Calculated properties

Cu2NbSbO6 in C2/m by SCAN → density 5.34 g/cm³
Rb₃NiO₂ in #92 by DFT (r2SCAN) → density 4.03 g/cm³, energy above competing phases -26 meV/atom, cohesive energy 3.21 eV/atom
Ni3VO5 in P2/m by r2SCAN+U → density 5.69 g/cm³, energy above competing phases 29 meV/atom
Hf₃WN₆ in #31 by DFT (r2SCAN) → density 12.64 g/cm³, energy above competing phases 157 meV/atom, cohesive energy 6.90 eV/atom, states at Fermi level 0.06 per eV per atom
Mg₂MnSnO₆ in #146 by r2SCAN+U+rVV10 → density 5.17 g/cm³, energy above competing phases 58 meV/atom
tetragonal MoO₂ by r2SCAN+U → density 6.13 g/cm³, states at Fermi level 0.10 per eV per atom; vs experiment: MoO2 (tugarinovite, P21/c): density 6.58 g/cm³ (calculated from X-ray cell)
Sr4NiO5 in R-3m by r2SCAN+U → density 5.34 g/cm³, energy above competing phases 109 meV/atom
BaCrMoTe4 in P-1 by DFT (r2SCAN) → density 5.94 g/cm³, energy above competing phases 81 meV/atom, cohesive energy 3.69 eV/atom, states at Fermi level 0.28 per eV per atom
V₂AgAl in #123 by DFT (r2SCAN) → density 6.57 g/cm³, cohesive energy 4.11 eV/atom, states at Fermi level 0.49 per eV per atom
Y₄MnN₅ in #47 by DFT (r2SCAN) → density 5.85 g/cm³, energy above competing phases 65 meV/atom, cohesive energy 5.98 eV/atom, states at Fermi level 0.17 per eV per atom
Au₄PCl in #2 by r2SCAN+rVV10 → density 11.21 g/cm³, energy above competing phases 70 meV/atom, cohesive energy 3.50 eV/atom, states at Fermi level 0.21 per eV per atom
Ag₃GaSiO₅ in #143 by DFT (r2SCAN) → density 4.27 g/cm³, energy above competing phases 178 meV/atom, cohesive energy 4.38 eV/atom
VCu in #123 by DFT (r2SCAN) → density 7.50 g/cm³, energy above competing phases 35 meV/atom, cohesive energy 4.25 eV/atom, states at Fermi level 0.73 per eV per atom
YTaF₈ in #15 by r2SCAN+rVV10 → density 4.70 g/cm³, energy above competing phases 39 meV/atom, cohesive energy 5.85 eV/atom
CuGa₂VN₄ in #6 by DFT (r2SCAN) → density 5.39 g/cm³, energy above competing phases 161 meV/atom, cohesive energy 4.68 eV/atom, states at Fermi level 0.12 per eV per atom
Ta₂NbO₈ in #2 by DFT (r2SCAN) → density 6.62 g/cm³, energy above competing phases 44 meV/atom
Mn₂MoO₆ in #2 by r2SCAN+U → density 4.72 g/cm³, energy above competing phases 62 meV/atom
SrCaCoN2 in C2/m by DFT (r2SCAN) → density 4.17 g/cm³, energy above competing phases 42 meV/atom, cohesive energy 4.35 eV/atom
Ru₇C in #194 by DFT (r2SCAN) → density 11.82 g/cm³, energy above competing phases 233 meV/atom, cohesive energy 6.23 eV/atom, states at Fermi level 0.87 per eV per atom
TiRuTeO₇ in #19 by r2SCAN+rVV10 → density 5.92 g/cm³, energy above competing phases 10 meV/atom, cohesive energy 5.19 eV/atom
PrZn₃MnN₄ in #87 by DFT (r2SCAN) → density 6.69 g/cm³, energy above competing phases 50 meV/atom, states at Fermi level 0.19 per eV per atom
Fe32AsS31 in P4mm by DFT (r2SCAN) → density 3.79 g/cm³, energy above competing phases 10 meV/atom, cohesive energy 4.33 eV/atom
KNaNpO₃ in #2 by DFT (r2SCAN) → density 6.08 g/cm³, energy above competing phases -21 meV/atom, cohesive energy 5.12 eV/atom
LuVO₃ perovskite by r2SCANh → density 8.37 g/cm³, energy above competing phases -25 meV/atom